Computed values

compound	symmetry	system	theory	remark	formation energy E_f [eV]
TiPtSi	Pnma, No. 62	neutral Si-on-Ti antisite (Si_Ti), relative to the pure elements, supercell of 24 atoms	GGA-PBEsol	-	3.66
CoNiAl2	Imm2	neutral Co vacancy (site 1 of 3), 24-atom cell, from the pure elements	LAK	doubtful: it includes the strain energy of another functional's geometry	1.23
GaAlN2	P3m1	neutral Al vacancy (site 2 of 3), 48-atom cell, from the pure elements	GGA-PBE	doubtful	8.82
AuIn2Sb2	P-1, No. 2	neutral Au-on-In antisite (Au_In), relative to the pure elements, supercell of 30 atoms	PET-MAD-S 1.6 (machine-learned potential)	-	0.18
K2TaNbO6	P4/mmm, No. 123	neutral O vacancy (V_O) (next to 2 Nb), relative to the pure elements, supercell of 30 atoms	MACE-MPA-0 (machine-learned potential)	-	4.65
Ga2AlAsSb2	Cm	neutral Ga vacancy (next to 1 As and 3 Sb), 36-atom cell, from the pure elements	revTPSS	doubtful: it includes the strain energy of another functional's geometry	2.33
ScSi2TaO8	I-4m2, No. 119	neutral O vacancy (V_O) (site 1 of 2), relative to the pure elements, supercell of 36 atoms	DFT-LDA	doubtful: it includes the strain energy of another functional's geometry	6.17
Ni23B6	Fm-3m	neutral B vacancy, 29-atom cell, B-rich	PET-OMat-S (machine-learned potential)	-	1.72
SnGeSTe	R3m, No. 160	neutral Te vacancy (V_Te), relative to the pure elements, supercell of 28 atoms	GGA-PBE	-	2.02
CdS	I-4m2, No. 119	neutral S self-interstitial (S_i), 32-atom supercell at +2% equibiaxial strain parallel to (001), Cd-rich growth conditions	MACE-MPA-0 (machine-learned potential)	-	2.67
C15 HfZn2	Fd-3m, No. 227	neutral Zn vacancy (V_Zn), supercell size: 24 atoms, chemical potential limit: Hf-rich	GGA-PBEsol	-	1.52
Ta2O5	Pbam, No. 55	neutral Ta self-interstitial (Ta_i), supercell size: 28 atoms, chemical potential limit: O-rich	GGA-PBEsol	-	13.54
Hf8N5	P-4m2, No. 115	neutral Hf vacancy (V_Hf) (site 2 of 4), supercell size: 26 atoms, chemical potential limit: Hf-rich	AM05	doubtful: it includes the strain energy of another functional's geometry	3.21
HfMoCo4	F-43m, No. 216	neutral Co-on-Mo antisite (Co_Mo), relative to the pure elements, supercell of 24 atoms	GGA-PBE	doubtful: it includes the strain energy of another functional's geometry	-0.23
Li2GeTeO6	R3	neutral Te-on-Li antisite (3-fold site), 40-atom cell, from the pure elements	PET-OMat-S+D3(BJ) (machine-learned potential)	-	5.58
Ga4Al2P5N	C2	neutral Ga interstitial, 36-atom cell, from the pure elements	rev-vdW-DF2	doubtful: it includes the strain energy of another functional's geometry	3.09
NbRu2Al	P4/mmm, No. 123	neutral Ru-on-Nb antisite (Ru_Nb), relative to the pure elements, supercell of 32 atoms	PET-OMat-S (machine-learned potential)	-	1.27
WP2	C2/m, No. 12	neutral W vacancy (V_W), supercell size: 36 atoms, chemical potential limit: P-rich	optB88-vdW	doubtful: it includes the strain energy of another functional's geometry	1.22
ordered Ge2.5Si0.5N4	I-4, No. 82	neutral N vacancy (V_N) (next to 2 Ge and 1 Si), relative to the pure elements, supercell of 28 atoms	GGA-PBE	doubtful: it includes the strain energy of another functional's geometry	3.00
InGaZnO4	Imma	neutral O interstitial, 28-atom cell, from the pure elements	GGA-PBE	doubtful: it includes the strain energy of another functional's geometry	2.10
PbCd2SeTe2	Cm, No. 8	neutral Te vacancy (V_Te) (site 4 of 4), relative to the pure elements, supercell of 36 atoms	SCAN	doubtful: it includes the strain energy of another functional's geometry	2.28
CuAl7	C2/m, No. 12	neutral Al vacancy (V_Al) (site 4 of 4), supercell size: 32 atoms, chemical potential limit: Al-rich	SevenNet-l3i5 (machine-learned potential)	-	0.29
cubic Laves phase YAl2	-	neutral interstitial B (B_i), supercell size: 24 atoms, chemical potential limit: Y-rich	GGA-PBEsol	-	1.83
Ge	P-3m1, No. 164	neutral Ge self-interstitial (Ge_i), in-plane strain: +1.5% biaxial, plane: (0001), cell size: 36 atoms, μi = μi(pure element)	Tersoff (force field)	-	3.70
PdSe2	Pa-3, No. 205	neutral Se vacancy (V_Se), supercell size: 24 atoms, chemical potential limit: Se-rich	GGA-PBE	-	0.97
chalcopyrite AgInSe2	I-42d	neutral Cu interstitial, 32-atom cell, from the pure elements	SevenNet-l3i5 (machine-learned potential)	-	0.85
Ge4SSe2Te	Pm	neutral Te vacancy, 32-atom cell, from the pure elements	r2SCAN+rVV10	-	1.84
FeSi-type RhGe	-	neutral Ge-on-Rh antisite (Ge_Rh), supercell size: 32 atoms, chemical potential limit: Rh-rich	GGA-PBEsol	-	4.19
Ga3AsSb2	P3m1, No. 156	neutral Sb vacancy (V_Sb) (site 1 of 2), relative to the pure elements, supercell of 24 atoms	RPBE	doubtful: it includes the strain energy of another functional's geometry	1.79
CsCl-type RuSi	Pm-3m	neutral B interstitial, 32-atom cell, Ru-rich	r²SCAN	doubtful: it includes the strain energy of another functional's geometry	3.31
ordered AlP0.5As0.5	R3m, No. 160	neutral P-on-As antisite (P_As), relative to the pure elements, supercell of 52 atoms	GGA-PBEsol	doubtful: it includes the strain energy of another functional's geometry	-0.27
K4Na2Al2As3P	P1	neutral As-on-Al antisite, 24-atom cell, from the pure elements	r²SCAN	doubtful: it includes the strain energy of another functional's geometry	2.13